MoNi₅Al₄ (P4/mmm, #123), biaxially strained by +0.5% in the (001) plane
functional: PET-OMat-S (machine-learned potential)
elastic strain energy: 0.209 meV/atom
average in-plane stress (tensile positive): 0.552 GPa

Sr₃MnN₃ (P6₃/m, #176), (0001) plane strained biaxially by +1%, remaining dimensions unchanged
functional: PET-OMat-S (machine-learned potential)
elastic strain energy: 1.000 meV/atom
average in-plane stress (tensile positive): 0.779 GPa

RhSn₂ (I4/mcm, #140), biaxially strained by +2% in the (001) plane
functional: MACE-MPA-0 (machine-learned potential)
elastic strain energy: 11.23 meV/atom
average in-plane stress (tensile positive): 4.309 GPa

Zr₂Mo₃WO₁₆ (P1, #1), biaxially strained by +0.5% in the (001) plane
functional: PET-OMAD-S (machine-learned potential)
elastic strain energy: 0.380 meV/atom
average in-plane stress (tensile positive): 0.909 GPa

In3AlNAs3 (P3m1), +2.4% biaxial strain in the (0001) plane
functional: TM
elastic strain energy: 9.641 meV/atom
average in-plane stress (tensile positive): 2.780 GPa

SrMg₂Hg₂ (I4/mmm, #139), biaxially strained by +0.8% in the (100) plane
functional: MACE-MPA-0 (machine-learned potential)
elastic strain energy: 0.157 meV/atom
average in-plane stress (tensile positive): 0.111 GPa

Cd₆ZnS₂Se₅ (R3m, #160), biaxially strained by -2.4% in the (0001) plane
functional: PET-OMat-S (machine-learned potential)
elastic strain energy: 8.782 meV/atom
average in-plane stress (tensile positive): -2.149 GPa

Sr₆Ca₆SnSi₅ (P6̄, #174), biaxially strained by +1.5% in the (0001) plane
functional: vdW-DF3-opt2
elastic strain energy: 3.099 meV/atom
average in-plane stress (tensile positive): 1.083 GPa

Y4SnTe4 (C2/m), -0.75% biaxial strain in the (100) plane
functional: MACE-MPA-0 (machine-learned potential)
elastic strain energy: 0.798 meV/atom
average in-plane stress (tensile positive): -0.520 GPa

HfO₂ (hafnium dioxide) (Pbcn, #60), +1.5% strain along [001], no Poisson relaxation
functional: r²SCAN
remark: doubtful: two programs disagree under PBEsol
elastic strain energy: 2.580 meV/atom

Ga₄AlP₂As₃ (Imm2, #44), biaxially strained by -2.4% in the (010) plane
functional: PET-MAD-S 1.6 (machine-learned potential)
elastic strain energy: 12.35 meV/atom
average in-plane stress (tensile positive): -3.911 GPa

CoPd₂NiSi₄ (Pm, #6), (001) plane strained biaxially by -3%, remaining dimensions unchanged
functional: MACE-MPA-0 (machine-learned potential)
elastic strain energy: 32.23 meV/atom
average in-plane stress (tensile positive): -14.32 GPa

Pb₅SnS₅Se (Pm, #6), -1% axial strain in the [100] direction
functional: PBEsol
elastic strain energy: 0.539 meV/atom
uniaxial stress (+ tensile, − compressive): -0.607 GPa

simple cubic elemental silicon, (001) plane strained biaxially by +2.25%, remaining dimensions unchanged
functional: r²SCAN
remark: doubtful: the k-mesh, or the interpolation on it, may be too coarse
elastic strain energy: 13.97 meV/atom
average in-plane stress (tensile positive): 5.523 GPa

zinc-blende GaN (F-43m), -0.8% uniaxial strain along [110]
functional: PBEsol
elastic strain energy: 0.787 meV/atom
uniaxial stress (+ tensile, − compressive): -2.284 GPa

ZrTiIr4Cu2 (P4/mmm), -1% biaxial strain in the (100) plane
functional: MACE-MPA-0 (machine-learned potential)
elastic strain energy: 3.431 meV/atom
average in-plane stress (tensile positive): -3.829 GPa

Na2AuGaF6 (C2/m), +0.5% biaxial strain in the (100) plane
functional: PBEsol
elastic strain energy: -0.038 meV/atom
average in-plane stress (tensile positive): 0.234 GPa

CaS₂C₂O₆F₆ (R3̄, #148), biaxially strained by +1.2% in the (0001) plane
functional: PET-OMat-S+D3(BJ) (machine-learned potential)
elastic strain energy: 0.163 meV/atom
average in-plane stress (tensile positive): 0.116 GPa

Pb₆S₂SeTe₃ (Pmmm, #47), biaxially strained by +0.75% in the (001) plane
functional: PET-OMat-S (machine-learned potential)
elastic strain energy: 0.839 meV/atom
average in-plane stress (tensile positive): 0.552 GPa

Pd3Si4 (C2/m), -1% biaxial strain in the (001) plane
functional: r²SCAN
remark: doubtful
elastic strain energy: 1.534 meV/atom

ε1-tricopper germanide, +2% strain along [100], no Poisson relaxation
functional: PET-MAD-S 1.6 (machine-learned potential)
elastic strain energy: 2.732 meV/atom
uniaxial stress (+ tensile, − compressive): 3.442 GPa

Co₂Cu₄Al (C2/m, #12), (001) plane strained biaxially by -3%, remaining dimensions unchanged
functional: EAM (force field)
remark: doubtful: it relaxed to a cell whose proportions differ from the given one's by over 8%
elastic strain energy: 16.14 meV/atom
average in-plane stress (tensile positive): -7.728 GPa

ZrNbSi₂Bi₂ (P4mm, #99), +2.4% strain along [001], no Poisson relaxation
functional: PBEsol
elastic strain energy: 5.957 meV/atom
uniaxial stress (+ tensile, − compressive): 3.970 GPa

AgCr4MnSe8 (F-43m), -1.6% biaxial strain in the (001) plane
functional: PET-OMat-S (machine-learned potential)
elastic strain energy: 2.687 meV/atom
average in-plane stress (tensile positive): -1.288 GPa